Calculated properties

[DFT-r2SCAN] ZnAlAsSe [R3m, No. 160]: net magnetization = 0.00 μB/atom
[DFT-r2SCAN] TiFe4Co2Al2Si3 [P-3m1], (11-20) surface, no spin: electron work function = 4.74 eV
[DFT-r2SCAN] SrSn2O5 [Cmcm], (001) surface: specific surface energy = 1.08 J/m²
[DFT-r2SCAN] InB₃O₆ [R3̄, No. 148]: theoretical density = 3.55 g/cm3, energy above the convex hull of competing phases = 75 meV atom⁻¹, cohesion energy = 6.14 eV atom⁻¹
[DFT-r2SCAN] MnFeCo₄GaSi [P4/mmm, No. 123]: net magnetization = 1.25 μB/atom
[DFT-r2SCAN] GaGe₄As [P3m1, No. 156], temperature: 300: lattice thermal conductivity κ_L in the c direction at room temperature from the phonon BTE with the r2SCAN functional = 38.11 W m-1 K-1
[DFT-r2SCAN] ScWB₄(010) slab [Cmmm, No. 65]: specific surface energy = 2.45 J/m²
[PBE0] K₂BaHgSb₂ [Pmc2₁, No. 26]: calculated bandgap energy = 0.69 eV
[DFT-HSE06] RaTaNbSe₄ [Pbcm, No. 57]: formation energy from the elements = -1.31 eV atom⁻¹
[r2SCAN, intrinsic part, bands filled at 300 K] Ge₂Po₃ [R3̄m, No. 166]: σ_SH (r2SCAN) = 553 ħ/e S/cm, σ_SH (r2SCAN, spin ∥ spin current) = 420 ħ/e S/cm
[AMSET without the carriers' screening of phonons (r2SCAN's bands fitted to HSE06's, with spin-orbit coupling)] Be₂Sn₂As₃P [C2, No. 5]: AMSET thermopower at n = 10¹⁹ cm⁻³ and T = 900 K = -425 uV/K, electron POP scattering rate at 900 K (undoped crystal) = 49.4 per ps, ratio of POP to total scattering rate for electrons in the pristine crystal at T = 900 K = 88 %
[DFT-r2SCAN] Li₄Mg₂AlSi [P4̄m2, No. 115]: bulk resistivity at room temperature = 13.3 micro-ohm cm
[r2SCAN+U] NaYCu2O4 [I4/mmm]: net magnetization = 0.00 μB/atom
[r2SCAN+rVV10] Cd4Te3Se [P-43m]: mean linear thermal expansion coefficient at room temperature within the full quasi-harmonic approximation (r2SCAN) = 4.6 10⁻⁶/K, r²SCAN fraction of the positive part of CTE(300 K) compensated by modes with γ_i < 0 = 54 %, isentropic pressure derivative of temperature (∂T/∂p)_S at room temperature (vdW-corrected r2SCAN) = 3.3 K/GPa
[DFT-HSE06] Ba₃BiC₃H₃TeIF₆ [P3, No. 143]: calculated minimum direct energy gap = 1.46 eV
[r2SCAN+rVV10] Ba₂PtTe [Fm3̄m, No. 225]: net magnetization = 0.00 μB/atom
[r2SCAN+U] CuMnF6 [P-1]: elastic shear modulus = 26 GPa, modulus of elasticity = 65 GPa
[Boltzmann equation in PET-OMat, on a structure that the potential relaxed and DFT didn't] Mn₂TiO₆ [P3̄1m, No. 162], temperature: 300: mean phonon thermal conductivity κ_ph at room temperature from the Peierls-Boltzmann equation with a learned interatomic potential = 9.21 W m-1 K-1, κ_L along the highest-κ_L direction (BTE, MLIP, 300 K) = 9.69 W m-1 K-1, phonon thermal conductivity κ_ph in the direction where it is lowest, from the Boltzmann equation with an ML potential at room temperature = 8.25 W m-1 K-1, anisotropy factor κ_lat(max)/κ_lat(min) at room temperature from the BTE with MLIP force constants = 1.17, MLIP-BTE average κ_lat at room temperature with no isotope scattering = 9.25 W m-1 K-1, phonon ⟨Γ/ω⟩ at room temperature (MLIP, BTE) = 1.60 %
[Boltzmann equation in r2SCAN+U] Li₃Cr(PO₄)₂ [C2/m, No. 12] (remark: without scattering by spins): κ_L,max/κ_L,min at room temperature from the r²SCAN+U phonon BTE = 1.87, smallest principal value of the lattice thermal conductivity tensor at room temperature from the Boltzmann transport equation with r²SCAN+U = 3.55 W m-1 K-1, average lattice thermal conductivity at room temperature from the Boltzmann transport equation with r2SCAN+U = 5.25 W m-1 K-1, mean phonon thermal conductivity κ_ph at room temperature and 20 nm grain size calculated using r2SCAN with a Hubbard U correction = 2.9 W m-1 K-1
[DFT-r2SCAN] Mg2Hg [R-3m]: hyperbolic bandwidth = 0.00 eV, C* = 1, L* value = 95, colour coordinate a* = 0.00, yellowness (b*) = 1, minimum principal-axis plasma energy ħω_p,min = 6.86 eV
[r2SCAN+rVV10] ZnPdO3 [C2/m]: net magnetization = 0.00 μB/atom
[r2SCAN+DMFT at 600 K with no U on the anions] Ni₂Ge₃O₈ [C2/m, No. 12]: optical absorption coefficient α at λ = 633 nm (DMFT) = 0.0 per μm
[DFT-r2SCAN] K₄Pt₃S₅ [P6₃/mcm, No. 193]: bulk modulus B_0 = 30 GPa
[r2SCAN+rVV10] Cs₂TiCl₆ [Fm3̄m, No. 225]: bulk modulus B_0 = 16 GPa
[HSE06, without spin-orbit coupling] AlN [Pbam, No. 55]: calculated photodiode E_g = 5.49 eV
[DFT-r2SCAN] Sr2PtCuSb2 [P-6m2]: lowest principal resistivity ρ_min at room temperature (phonon scattering only) = 21.75 micro-ohm cm, electrical resistivity anisotropy ratio (max/min) = 56.56, ρ_ph(77 K) from Ziman's formula with r2SCAN = 7.00 micro-ohm cm, temperature coefficient of the phonon-limited resistivity at room temperature in r2SCAN = 0.343 % per K, Drude momentum relaxation time at room temperature calculated with r²SCAN = 12.2 fs, r2SCAN plasma frequency = 3.52 eV
[r2SCAN+rVV10] Mg₂ScS₃ [P3̄m1, No. 164]: elastic shear modulus = 57 GPa, modulus of elasticity = 141 GPa
[phonons at Γ and the response to a field (r2SCAN+rVV10)] MoTeSe [P-3m1], temperature: 900, bands: hse06, carriers: electrons, doping: 19: static dielectric constant used in AMSET = 15.2, polar phonon effective energy ħω_eff = 30 meV
[DFT-r2SCAN] LaDyTi₂O₅S₂ [C2/m, No. 12]: static dielectric constant ε_0 = 53.4
[DFT-r2SCAN] Ag2InBO4 [I-4]: cell volume per atom = 12.4 Å³ per atom
[DFT-r2SCAN] UCdPN [P4/nmm, No. 129]: cell volume per atom = 18.2 Å³ per atom
[DFT-r2SCAN] In3S4 [Cm]: theoretical density = 4.66 g/cm3, energy above the convex hull of competing phases = 36 meV atom⁻¹, cohesion energy = 3.43 eV atom⁻¹